Crystal & Space group & System & expt. & Functional & Remark & Result \\
\hline
ordered Mg₀.₁₂₅Zn₀.₈₇₅O & Cm, #8 & uniaxially strained by +3% along [100] & - & PET-OMat-S+D3(BJ) (machine-learned potential) & - & volume 12 Å³ per atom \\
ordered PbSe₀.₅Te₀.₅ & P4mm, #99 & uniaxially strained by -1% along [001] & - & r²SCAN & - & energy relative to the unstrained cell 0.786 meV/atom; uniaxial stress, positive in tension -0.757 GPa \\
Li1 Mg1 Sn1 & F4̄3m, #216 & - & - & GGA-PBE & - & lowest optical phonon at the zone centre (negative if imaginary) 147.2 cm⁻¹ \\
chromium trioxide & Ama2, #40 & uniaxially strained by +1% along [100] & - & PBE+D3(BJ) & doubtful & hole mass (harmonic mean over directions) 2.501 m_e \\
Ba2 Hf1 O6 Zr1 & P4/mmm, #123 & at 1.5 GPa & - & GGA-PBEsol & - & lowest optical phonon at the zone centre (negative if imaginary) 82.62 cm⁻¹; mean electronic relative permittivity 4.831; long-wavelength refractive index (mean over directions) 2.198; birefringence (extraordinary less ordinary index) -0.001 \\
ordered Ge₀.₅Si₀.₅O₂ & Cmmm, #65 & +1% biaxial strain in (100), no Poisson relaxation & - & GGA-PBE & - & energy relative to the unstrained cell 3.242 meV/atom; mean in-plane stress, positive in tension 6.322 GPa \\
O2 Pb1 Sn1 & P4/nmm, #129 & - & - & PBE+D3(BJ) & - & lowest optical phonon at the zone centre (negative if imaginary) 38.57 cm⁻¹ \\
ordered W₀.₅Mo₀.₅Se₂ & - & 2D form, biaxial strain ε∥ = +2% & - & Stillinger-Weber (force field) & without LO-TO splitting & highest zone-center phonon 392 cm⁻¹ \\
Hf1 S2 Se2 V1 & - & 2D form, biaxial strain ε∥ = +1.5% & - & LDA & - & density of states within about 0.2 eV of the Fermi level 0.607 states/eV per atom; spin polarisation near the Fermi level 86.22 %; largest spin moment on one atom 1.050 μB \\
Pb1 Si1 Sn2 & R3m, #160 & - & - & RPBE & - & volume 35 Å³ per atom \\
S3 Se1 Sn1 V1 & P3m1, #156 & uniaxially strained by -3.6% along [11̄00] & - & PBE+D3(BJ) & - & volume 20 Å³ per atom \\
Ag1 Cr1 Mo3 O8 & Cm, #8 & - & - & PBE+U & - & magnetic moment 0.7 μB per atom \\
Al1 Cu2 Ni1 & F4̄3m, #216 & - & - & RPBE & - & calculated band gap 0.0 eV \\
hydrogen chloride phase III & - & - & - & rev-vdW-DF2 & - & calculated band gap 5.6 eV \\
KCdCl3 & Pm-3m & - & - & GGA-PBE & - & volume 29 Å³ per atom \\
calcium nitride fluoride & P3̄m1, #164 & - & - & GGA-PBE & - & elastic constant C11 137.4 GPa; elastic constant C12 45.51 GPa; elastic constant C13 7.65 GPa; elastic constant C33 151.4 GPa; elastic constant C44 -0.30 GPa \\
L12 Ni3Ge & Pm-3m & - & - & LDA & without LO-TO splitting & highest zone-center phonon 308 cm⁻¹ \\
ordered Ni₃Ga₀.₅Al₀.₅ & P4/mmm, #123 & +1% equibiaxial strain in (001) & - & GGA-PBEsol & - & volume 11 Å³ per atom \\
Ag3 Ba2 La1 O7 & Pmmm, #47 & at the lattice parameters of Ba₂LaCu₃O₇ & - & r²SCAN+rVV10 & doubtful & density of states within about 0.4 eV of the Fermi level 0.130 states/eV per atom \\
ordered Ga₀.₅Al₀.₅Sb & Cm, #8 & - & - & MACE-MPA-0+D3(BJ) (machine-learned potential) & - & volume 29 Å³ per atom \\
Hf1 Mo2 Si2 & I4/mmm, #139 & - & - & GGA-PBE & - & lowest optical phonon at the zone centre (negative if imaginary) -127.4 cm⁻¹ \\
Si3Ge2Sn & P3m1 & +1% biaxial strain in the (0001) plane & - & B3LYP & - & calculated band gap 1.3 eV \\
zinc silicon nitride & R3m, #160 & at the lattice parameters of ZnGeN₂ & - & LDA & without LO-TO splitting & highest zone-center phonon 939 cm⁻¹ \\
ordered In₀.₅Al₀.₅N & P3m1, #156 & uniaxially strained by -1.5% along [0001] & - & GGA-PBEsol & - & lattice constant a 3.326 Å; lattice constant c 10.68 Å; density 5.513 g/cm³; mean distance to the nearest neighbour 1.964 Å; shortest distance from N to its first shell of neighbours 1.865 Å; longest distance from N to its first shell of neighbours 2.171 Å \\
rock-salt sodium fluoride & Fm3̄m, #225 & -2% equibiaxial strain in (111) & unstrained NaF (NaCl structure, Fm-3m): electronic permittivity = 1.74 (square of refractive index); unstrained NaF (villiaumite, Fm-3m): refractive index = 1.327 (at 589 nm) & GGA-PBEsol & - & mean electronic relative permittivity 1.892; long-wavelength refractive index (mean over directions) 1.375; birefringence (extraordinary less ordinary index) 0.004 \\
matlockite (PbFCl) & - & +3% biaxial strain in (001), no Poisson relaxation & - & LDA & - & hole mass (harmonic mean over directions) 1.460 m_e \\
Ge1 Hf1 O8 Si1 Zr1 & I4̄, #82 & under +3.38% shear between [110] and [001] & - & GGA-PBE & - & energy relative to the unstrained cell 2.531 meV/atom; shear stress 2.286 GPa \\
C1 Ge2 Si1 & Pmm2, #25 & uniaxially strained by +1% along [010] & - & GGA-PBE & - & longest distance from Ge to its first shell of neighbours 2.517 Å; mean transverse strain -0.230 % \\
Ag2 Ga1 In1 Se4 & I4̄, #82 & -1.2% equibiaxial strain in (110) & - & GGA-PBEsol & - & volume 26 Å³ per atom \\
Al1 In2 P1 Sb2 & Cm, #8 & +1.6% biaxial strain in (001), no Poisson relaxation & - & GGA-PBE & - & energy relative to the unstrained cell 5.094 meV/atom; mean in-plane stress, positive in tension 1.629 GPa \\
K2AuCl3 & P-3m1 & - & - & GGA-PBEsol & - & electron effective mass 0.54 electron masses \\
As1 Ga3 P1 Sb1 & P3m1, #156 & - & - & GGA-PBE & - & density 4.880 g/cm³; mean distance to the nearest neighbour 2.474 Å; lattice constant a 4.120 Å; lattice constant c 10.11 Å; mean distance from the Ga site to its 4 nearest neighbours 2.527 Å \\